DFT results

Calculations on Ga3KRb2F12 [R-3m, No. 166] with r2SCAN shifted to the HSE06 gap yield a refractive index at long wavelengths of 1.42, an electronic permittivity of 2.01, a refractive index at 589 nm of 1.42, a birefringence at long wavelengths of 0.013, a birefringence at 589 nm of 0.013 and a Abbe number of 100.
Calculations on IrBaNaF6 [P312, No. 149] with r2SCAN shifted to the HSE06 gap + spin-orbit coupling yield a refractive index at long wavelengths of 1.51, an electronic permittivity of 2.27, a refractive index at 589 nm of 1.52, a birefringence at long wavelengths of 0.005, a birefringence at 589 nm of 0.005 and a Abbe number of 70.
Calculations on PuLiRbBr5 [C2/c, No. 15] with r2SCAN+rVV10 shifted to the HSE06 gap yield a refractive index at long wavelengths of 1.69, an electronic permittivity of 2.85, a refractive index at 589 nm of 1.71, a birefringence at long wavelengths of 0.014, a birefringence at 589 nm of 0.012 and a Abbe number of 36.
Calculations on NaRb2Cs3Br6 [C2/m, No. 12] with r2SCAN+rVV10 shifted to the HSE06 gap yield a refractive index at long wavelengths of 1.63, an electronic permittivity of 2.66, a refractive index at 589 nm of 1.66, a birefringence at long wavelengths of 0.004, a birefringence at 589 nm of 0.004 and a Abbe number of 37.
Calculations on Li2GeO3 [Cmc2_1, No. 36] with r2SCAN shifted to the HSE06 gap yield a refractive index at long wavelengths of 1.67, an electronic permittivity of 2.80, a refractive index at 589 nm of 1.69, a birefringence at long wavelengths of 0.028, a birefringence at 589 nm of 0.029 and a Abbe number of 51. When it is measured, the refractive index is 1.73 (orthorhombic, at 589 nm).
Calculations on alpha-CdP2O6 with r2SCAN shifted to the HSE06 gap yield a refractive index at long wavelengths of 1.63, an electronic permittivity of 2.65, a refractive index at 589 nm of 1.64, a birefringence at long wavelengths of 0.018, a birefringence at 589 nm of 0.019 and a Abbe number of 73.
Calculations on C19H15N2P [P-1, No. 2] with r2SCAN+rVV10 shifted to the HSE06 gap yield a refractive index at long wavelengths of 1.84, an electronic permittivity of 3.39, a refractive index at 589 nm of 1.91, a birefringence at long wavelengths of 0.177, a birefringence at 589 nm of 0.199 and a Abbe number of 17.
With r2SCAN shifted to the HSE06 gap + spin-orbit coupling, we obtain for LaPb2KBr8 [P2/m, No. 10] a refractive index at long wavelengths of 1.99, an electronic permittivity of 3.98, a refractive index at 589 nm of 2.09, a birefringence at long wavelengths of 0.062, a birefringence at 589 nm of 0.071 and a Abbe number of 14.
Calculations on DyKSe2 [R-3m, No. 166] with r2SCAN+rVV10 shifted to the HSE06 gap yield a refractive index at long wavelengths of 2.27, an electronic permittivity of 5.17, a refractive index at 589 nm of 2.41, a birefringence at long wavelengths of 0.123, a birefringence at 589 nm of 0.168 and a Abbe number of 12.
Calculations on K2PaF7 [C2/c] with r2SCAN shifted to the HSE06 gap yield a refractive index at long wavelengths of 1.55, an electronic permittivity of 2.39, a refractive index at 589 nm of 1.56, a birefringence at long wavelengths of 0.038, a birefringence at 589 nm of 0.040 and a Abbe number of 56.
Calculations on MnNb3P6O24 [P1, No. 1] with r2SCAN+U shifted to the HSE06 gap yield a refractive index at long wavelengths of 1.77, an electronic permittivity of 3.15, a refractive index at 589 nm of 1.81, a birefringence at long wavelengths of 0.028, a birefringence at 589 nm of 0.031 and a Abbe number of 26.
Calculations on Pa6NCl15 [Im-3m] with r2SCAN+rVV10 shifted to the HSE06 gap yield a refractive index at long wavelengths of 2.68, an electronic permittivity of 7.16, a refractive index at 589 nm of 2.00, an onset of direct absorption at 1 per μm of 1.17 eV, a calculated onset above band gap of 0.19 eV and an onset of direct absorption at 10 per μm of 1.55 eV.
Calculations on NbFr5O4F2 [Amm2, No. 38] with r2SCAN+rVV10 shifted to the HSE06 gap yield a refractive index at long wavelengths of 1.73, an electronic permittivity of 2.99, a refractive index at 589 nm of 1.75, a birefringence at long wavelengths of 0.012, a birefringence at 589 nm of 0.013 and a Abbe number of 45.
Calculations on Rb2SnO3 [Cmcm] with r2SCAN shifted to the HSE06 gap yield a refractive index at long wavelengths of 1.74, an electronic permittivity of 3.01, a refractive index at 589 nm of 1.77, a birefringence at long wavelengths of 0.016, a birefringence at 589 nm of 0.020 and a Abbe number of 32.
With r2SCAN+U shifted to the HSE06 gap, we obtain for Ti2LiNaO4 [P1, No. 1] a refractive index at long wavelengths of 2.09, an electronic permittivity of 4.37, a refractive index at 589 nm of 2.32, a birefringence at long wavelengths of 0.355, a birefringence at 589 nm of 0.745 and an onset of direct absorption at 1 per μm of 2.42 eV.
Calculations on CuErBaS3 [Cmcm, No. 63] with r2SCAN shifted to the HSE06 gap yield a refractive index at long wavelengths of 2.41, an electronic permittivity of 5.80, a refractive index at 589 nm of 2.54, a birefringence at long wavelengths of 0.071, a birefringence at 589 nm of 0.080 and an onset of direct absorption at 1 per μm of 2.75 eV.
Calculations on Zn2YGdAs2O2 [P4mm, No. 99] with r2SCAN shifted to the HSE06 gap yield a refractive index at long wavelengths of 3.02, an electronic permittivity of 9.10, a refractive index at 589 nm of 3.41, a birefringence at long wavelengths of 0.172, a birefringence at 589 nm of 0.336 and an onset of direct absorption at 1 per μm of 2.33 eV.
Calculations on Mg2K3Cl6F [I4/mmm, No. 139] with r2SCAN+rVV10 shifted to the HSE06 gap yield a refractive index at long wavelengths of 1.61, an electronic permittivity of 2.59, a refractive index at 589 nm of 1.63, a birefringence at long wavelengths of 0.018, a birefringence at 589 nm of 0.020 and a Abbe number of 54.
Calculations on NiTl2Br5 [I4mm, No. 107] with r2SCAN+U+rVV10 shifted to the HSE06 gap yield a refractive index at long wavelengths of 3.58, an electronic permittivity of 12.8, a refractive index at 589 nm of 1.77, a birefringence at long wavelengths of 1.587, a birefringence at 589 nm of 0.377 and an onset of direct absorption at 1 per μm of 0.49 eV.
Calculations on VSnKO5 [C2/c, No. 15] with r2SCAN shifted to the HSE06 gap yield a refractive index at long wavelengths of 1.93, an electronic permittivity of 3.73, a refractive index at 589 nm of 1.98, a birefringence at long wavelengths of 0.080, a birefringence at 589 nm of 0.091 and a Abbe number of 25.
Calculations on VCrRbS3 [P2_1/m, No. 11] with r2SCAN shifted to the HSE06 gap yield a refractive index at long wavelengths of 3.12, an electronic permittivity of 9.76, a birefringence at long wavelengths of 1.130, a birefringence at 589 nm of 0.603, an onset of direct absorption at 1 per μm of 1.02 eV and a calculated onset above band gap of 0.79 eV.
Calculations on PrCrO4Cl [C2/m] with r2SCAN shifted to the HSE06 gap yield a refractive index at long wavelengths of 2.03, an electronic permittivity of 4.14, a refractive index at 589 nm of 2.12, a birefringence at long wavelengths of 0.164, a birefringence at 589 nm of 0.190 and a Abbe number of 14.
Calculations on RaGeTeO6 [P-6c2] with r2SCAN shifted to the HSE06 gap yield a refractive index at long wavelengths of 1.80, an electronic permittivity of 3.23, a refractive index at 589 nm of 1.82, a birefringence at long wavelengths of 0.019, a birefringence at 589 nm of 0.021 and a Abbe number of 48.
With r2SCAN+rVV10 shifted to the HSE06 gap, we obtain for Rb2SeBr2Cl4 [I4/mmm, No. 139] a refractive index at long wavelengths of 2.17, an electronic permittivity of 4.73, a refractive index at 589 nm of 2.37, a birefringence at long wavelengths of 0.196, a birefringence at 589 nm of 0.320 and a Abbe number of 6.7.